Computed values

- HfCl2F2 [I4/mmm]: r2SCAN+rVV10 (remark: or more) electron mass in the heaviest direction 50 mₑ